First-principles data

Ni atom inserted into amorphous Hf$_{2}$Si$_{2}$O$_{5}$N$_{2}$, total charge -1, E$_{F}$ halfway between the band edges, sample mean over cells with the metal at each cell's lowest-energy site
functional: DFT (r2SCAN)
remark: not checked against measurements; a learned potential made the glass
solution energy (against bulk Ni): 2.43 eV
solution energy (against a free Ni atom): -2.16 eV

Ni atom inserted into amorphous Y$_{2}$O$_{3}$, total charge -1, E$_{F}$ halfway between the band edges, sample mean over cells with the metal at each cell's lowest-energy site
functional: r2SCAN+rVV10 on r2SCAN geometries
remark: not checked against measurements; a learned potential made the glass; charge or spin leaves the guest in some cells; the glass settled further in some cells; an electronic state is unsure
solution energy (against bulk Ni): 2.86 eV
solution energy (against a free Ni atom): -1.99 eV

TiSi2 (Fddd), Re on Si's site
functional: DFT (r2SCAN)
remark: not checked against measurements
solution energy (against bulk Re and bulk Si): 1.61 eV

NbSi$_{2}$ (niobium disilicide) (P6$_{2}$22), Be$_{\mathrm{i}}$
functional: RPBE on r2SCAN geometries
remark: not checked against measurements
solution energy (against bulk Be): 1.29 eV

non-crystalline Al$_{2}$SiO$_{5}$, one Ne atom, at the minimum-energy site of one simulation cell, centre 2.49 Å from the closest atom of the guest-free glass, closest contact Ne···O = 2.69 Å
functional: rev-vdW-DF2 on r2SCAN+rVV10 geometries
remark: not checked against measurements; a learned potential made the glass; bonds of the glass change; counted from a lower form of the glass
solution energy (from the free gas, negative if bound): 0.14 eV

non-crystalline GeS$_{2}$, one Cl2 molecule, at the minimum-energy site of one simulation cell, centre 1.41 Å from the closest atom of the guest-free glass, closest contact Cl···S = 2.76 Å
functional: r2SCAN on r2SCAN+rVV10 geometries
remark: not checked against measurements; a learned potential made the glass; for the intact gas, which may also react with the glass
solution energy (from the free gas, negative if bound): -0.08 eV

Nb$_{2}$N (diniobium nitride) (P-31m), Ga$_{\mathrm{Nb}}$
functional: PBEsol on r2SCAN geometries
remark: not checked against measurements
solution energy (against bulk Ga and bulk Nb): 2.27 eV

Ru$_{2}$Al$_{3}$ (I4/mmm), Mo$_{\mathrm{Ru}}$, rich limits from the elemental reference phases or the onset of spontaneous vacancy formation, neglecting secondary compound phases
functional: RPBE on r2SCAN geometries
remark: not checked against measurements
solution energy (Ru-rich, Mo from bulk Mo): 1.89 eV
solution energy (Al-rich, Mo from bulk Mo): 0.21 eV

Ti$_{2}$AlC (P6$_{3}$/mmc), Y$_{\mathrm{Al}}$
functional: optB86b-vdW on r2SCAN geometries
remark: not checked against measurements
solution energy (against bulk Y and bulk Al): 1.45 eV

TaN (P-62m), Sc on Ta's site, the lowest of the inequivalent sites
functional: optB86b-vdW on r2SCAN geometries
remark: not checked against measurements; may not be converged with the cell's size
solution energy (against bulk Sc and bulk Ta): -1.96 eV

IrSi (iridium monosilicide) (Pnma), Pt$_{\mathrm{Si}}$, rich limits from the elemental reference phases or the onset of spontaneous vacancy formation, neglecting secondary compound phases
functional: DFT (r2SCAN)
remark: not checked against measurements
solution energy (Ir-rich, Pt from bulk Pt): 1.54 eV
solution energy (Si-rich, Pt from bulk Pt): 3.00 eV

Ti$_{2}$N (dititanium nitride) (P4$_{2}$/mnm), Ir$_{\mathrm{Ti}}$, rich limits from the elemental reference phases or the onset of spontaneous vacancy formation, neglecting secondary compound phases
functional: PBEsol on r2SCAN geometries
remark: not checked against measurements
solution energy (Ti-rich, Ir from bulk Ir): 2.30 eV
solution energy (N-rich, Ir from bulk Ir): 0.10 eV

borosilicate glass with four B to 15 Si (modelled as Si30B8O72), one N2 molecule, at one cell's lowest site, centred 3.16 Å from the nearest atom of the undisturbed glass, closest contact N to O 3.08 Å
functional: r2SCAN on r2SCAN+rVV10 geometries
remark: not checked against measurements; the glass is a bond-switching model
solution energy (from the free gas, negative if bound): -0.08 eV

V$_{2}$AlC (vanadium aluminum carbide) (P6$_{3}$/mmc), Ga$_{\mathrm{Al}}$
functional: DFT (r2SCAN)
remark: not checked against measurements
solution energy (against bulk Ga and bulk Al): 0.04 eV

OsAl (Pm-3m), interstitial Br, most stable site, Br next to 2 Al and 4 Os, Br taken from HBr with release of H2
functional: DFT (r2SCAN)
remark: not checked against measurements; the small cell strains the interstitial, raising its energy
solution energy (without zero-point energy): 8.85 eV
solution energy (with zero-point energy): 8.87 eV

Ti$_{2}$CN (I4$_{1}$/amd), Zn$_{\mathrm{N}}$, chemically ordered alloy
functional: PBEsol on r2SCAN geometries
remark: not checked against measurements
solution energy (against bulk Zn and N2): 6.33 eV

Ta4N3 (I4/mmm), interstitial Ge, vacancy-ordered rock-salt structure
functional: optB86b-vdW on r2SCAN geometries
remark: not checked against measurements
solution energy (against bulk Ge): 4.18 eV

NbN (niobium nitride) (P-6m2), Be$_{\mathrm{Nb}}$
functional: PBEsol on r2SCAN geometries
remark: not checked against measurements
solution energy (against bulk Be and bulk Nb): 3.42 eV

Ti (titanium) (P6$_{3}$/mmc), Rh$_{\mathrm{i}}$
functional: DFT (r2SCAN)
remark: not checked against measurements
solution energy (against bulk Rh): 0.42 eV

TaSi$_{2}$ (tantalum disilicide) (P6$_{2}$22), Rh$_{\mathrm{Ta}}$
functional: DFT (r2SCAN)
remark: not checked against measurements
solution energy (against bulk Rh and bulk Ta): 1.07 eV

VSi$_{2}$ (vanadium disilicide) (P6$_{2}$22), C$_{\mathrm{i}}$, C at the most stable site, with 4 Si and 4 V neighbors, relative to diamond
functional: DFT (r2SCAN)
remark: not checked against measurements
solution energy (without zero-point energy): 2.74 eV

RhAl (rhodium aluminide) (Pm-3m), Re$_{\mathrm{Al}}$, rich limits from the elemental reference phases or the onset of spontaneous vacancy formation, neglecting secondary compound phases
functional: DFT (r2SCAN)
remark: not checked against measurements
solution energy (Rh-rich, Re from bulk Re): 2.17 eV
solution energy (Al-rich, Re from bulk Re): 3.95 eV

Ir atom inserted into amorphous MgAl$_{2}$O$_{4}$, total charge +2, E$_{F}$ halfway between the band edges, sample mean over cells with the metal at each cell's lowest-energy site
functional: DD-PBE0 on r2SCAN geometries
remark: not checked against measurements; a learned potential made the glass
solution energy (against a free Ir atom): -2.55 eV

Zr (zirconium) (P6$_{3}$/mmc), Mg$_{\mathrm{Zr}}$
functional: optB86b-vdW on r2SCAN geometries
remark: not checked against measurements
solution energy (against bulk Mg): 0.13 eV

an extra Zr atom in amorphous W39Si23N38, relaxed from the largest voids, mean over sites
functional: RPBE on r2SCAN geometries
remark: not checked against measurements; a learned potential made the glass; the glass settled further at some sites
solution energy (against bulk Zr): -1.70 eV

Mo$_{3}$Al (Pm-3n), Ga$_{\mathrm{Mo}}$, rich limits from the elemental reference phases or the onset of spontaneous vacancy formation, neglecting secondary compound phases
functional: optB86b-vdW on r2SCAN geometries
remark: not checked against measurements
solution energy (Mo-rich, Ga from bulk Ga): 1.32 eV
solution energy (Al-rich, Ga from bulk Ga): 1.02 eV

TaB$_{2}$ (tantalum diboride) (P6/mmm), Pt$_{\mathrm{B}}$
functional: optB86b-vdW on r2SCAN geometries
remark: not checked against measurements
solution energy (against bulk Pt and bulk B): 1.90 eV

single La impurity in porous organosilicate glass (SiCOH) with methyl groups numbering two-thirds of the Si atoms, total cell charge 0, mean over cells of the lowest-energy site
functional: DFT (r2SCAN)
remark: not checked against measurements; the glass is a bond-switching model
solution energy (against bulk La): 0.88 eV
solution energy (against a free La atom): -3.05 eV

IrAl (Pm-3m), Ag on Ir's site
functional: DFT (r2SCAN)
remark: not checked against measurements; the ideal crystal is unstable in this method
solution energy (against bulk Ag and bulk Ir): 2.42 eV

TiB$_{2}$ (titanium diboride) (P6/mmm), Ga$_{\mathrm{Ti}}$, rich limits from the elemental reference phases or the onset of spontaneous vacancy formation, neglecting secondary compound phases
functional: RPBE on r2SCAN geometries
remark: not checked against measurements; may not be converged with the cell's size
solution energy (Ti-rich, Ga from bulk Ga): 5.33 eV
solution energy (B-rich, Ga from bulk Ga): 2.23 eV

Mo$_{3}$Si (trimolybdenum silicide) (Pm-3n), chlorine trapped by the molybdenum vacancy, Cl adjacent to 6 Mo and 3 Si, including the cost of creating the Mo vacancy, relative to gas-phase Cl$_{2}$ and pure molybdenum
functional: DFT (r2SCAN)
remark: not checked against measurements
solution energy (without zero-point energy): 4.05 eV
solution energy (with zero-point energy): 4.08 eV

non-crystalline HfAl$_{2}$O$_{5}$, one Ne atom, at the minimum-energy site of one simulation cell, centre 2.37 Å from the closest atom of the guest-free glass, closest contact Ne···O = 2.45 Å
functional: PBE0-D3(BJ) on r2SCAN+rVV10 geometries
remark: not checked against measurements; a learned potential made the glass
solution energy (from the free gas, negative if bound): 0.65 eV